First-principles data

cubic gallium arsenide, substitutional C impurity at the As site adjacent to a H interstitial defect (C_As–H_i), charge 0, C3v symmetry, local vibrational mode: the 3rd highest of 4, 2-fold degenerate by DFT-r2SCAN => harmonic frequency ω 558 cm-1, harmonic vibrational frequency (64-site supercell, single k-point) 558 cm-1, harmonic LVM frequency ω after D-for-H substitution at the defect 480 cm-1, harmonic LVM frequency (defect carbon as ¹³C instead of ¹²C) 542 cm-1
gaseous CoFCl, name: chlorofluorocobalt by ωB97M-V//ωB97X-D3(BJ) => ΔE for cation relaxation from the neutral equilibrium structure -0.20 eV, energy change on structural relaxation of the anion after vertical electron attachment -0.05 eV
hydroxylated anatase-phase TiO2 (001), terminal OH site density 4.7 per nm², reaction O-H* + (O)2TiCl2* → (O)3TiCl* + HCl (later ligand exchange; following O-H* + TiCl4 → O-TiCl3* + HCl and then O-H* + O-TiCl3* → (O)2TiCl2* + HCl; the grafted Ti is bonded to two O of the surface), surface cell area 1.28 nm² by rev-vdW-DF2//r2SCAN+rVV10 (remark: not checked against measurements; may be largely strain) => reaction energy ΔE_r to the isolated products 1.01 eV, surface reaction energy excluding product desorption 0.77 eV, desorption energy of the gaseous product 0.25 eV
tetragonal BaTiO3 [P4mm], Mo on Ba's site by DD-RSH-CAM (remark: the perfect host is probably unstable at 0 K; this charge state isn't settled) => closest molybdenum–oxygen distance, charge state +4 1.63 Å, off-center distance of the Mo dopant, charge state +4 1.17 Å, closest molybdenum–oxygen distance, charge state +3 1.62 Å, off-center distance of the Mo dopant, charge state +3 1.10 Å, closest molybdenum–oxygen distance, charge state +2 1.95 Å, off-center distance of the Mo dopant, charge state +2 0.99 Å
Zn2SiO4 glass, reaction Si-O + HF → Si-F + H-O of one molecule with one Si-O bond, at a representative 1.61 Å Si–O bond, with the attacked Si coordinated by 4 O, and the leaving O by 1 Si and 2 Zn at 130° and 139° to that bond by rev-vdW-DF2 on r2SCAN+rVV10 geometries (remark: the same calculation in r2SCAN+rVV10 missed its lab check on reaction energies; a learned potential made the glass; other bonds change too; the search is unsure in glasses with a metal; the molecule splits at another bond first; the attacked bond doesn't fully break) => ΔE_r with respect to the isolated gas molecule and the empty glass host (exothermic if < 0) 0.01 eV
aqueous [VOF3(H2O)2], distorted octahedral, singlet by ωB97M-V/SMD//B3LYP-D4 with no outer waters => lowest V–F bond order (Wiberg) 0.70, maximum V–F bond order (Wiberg) 0.75, V–oxo Wiberg bond index 2.14, smallest WBI between V and a coordinated water molecule 0.14, maximum V–OH₂ Wiberg bond index 0.29
amorphous HfO2 with 6.7 OH per nm², HfCl4 adsorbed on a full inhibitor layer of hexanethiol (bound by HexSH + OH* → C6H13S* + H2O; 4.2 per nm²), 1.19 nm² cell by rev-vdW-DF2//r2SCAN+rVV10 (remark: not checked against measurements; includes a rearrangement of the surface; one patch of a glass that a learned potential made; the adsorbed precursor has a lower state, perhaps behind a barrier) => adsorption energy for molecular (undissociated) adsorption, negative if favourable -0.39 eV
adsorbed Mo(CO)6 on unpassivated Ge(100) with a p(2×2) buckled-dimer reconstruction, associative (non-dissociative) adsorption at 0.78 nm⁻² by RPBE-D3//r2SCAN+rVV10 (remark: the same calculation in r2SCAN+rVV10 missed its lab check; at best metastable, as a reacted form is lower in r2SCAN+rVV10) => adsorption energy (negative if bound) -0.45 eV
the gas-phase reaction AlCl2(O2CH) → AlHCl2 + CO2 by transition-state theory on ωB97M-V//PBE0-D3(BJ) (remark: not checked against measurements) => log10 of the high-pressure-limit rate constant in s⁻¹ at 200 °C -7.5, log10 of the high-pressure-limit rate constant in s⁻¹ at 300 °C -3.8, log10 of the high-pressure-limit rate constant in s⁻¹ at 400 °C -1.2
Σ = 13 (320) symmetrical tilt boundary about [001] in b.c.c. tungsten by DFT-PBEsol (remark: not checked against measurements) => work of separation (W_sep) 5.40 J/m²
amorphous In-Ga-Zn oxide (In:Ga:Zn = 1:4:1), O atom (neighbours Ga at 1.85 Å (which has 4 O), Ga at 1.87 Å (4 O), Zn at 1.97 Å (5 O); 2.51 Å from the defect) at interstitial H (charge -1; as H on metal; nearest metals Ga at 1.6 Å, Zn at 2.5 Å, Ga at 2.7 Å, In at 2.9 Å and In at 3.3 Å) by DFT-r2SCAN (remark: not checked against measurements; a learned potential made the glass; usually not the lowest form at this charge; without the cell's charged background, about 0.2 eV higher per unit of positive charge; with the core hole its sign may differ) => initial-state O 1s core-level binding energy shift relative to the O average in the defect-free film 0.24 eV, initial-state ΔBE(O 1s) vs. the same atom without the defect -1.08 eV
interstitial H in amorphous Ga-Zn oxide (Ga:Zn = 1:1), 162-atom sample no. 7, Fermi level at the conduction band minimum, against ½H2 by HISS (remark: a learned potential made the glass; the activation energy is too high, to judge by measurements) => E_f + E_m (lowest formation energy, long-range migration barrier), q = +1 1.36 eV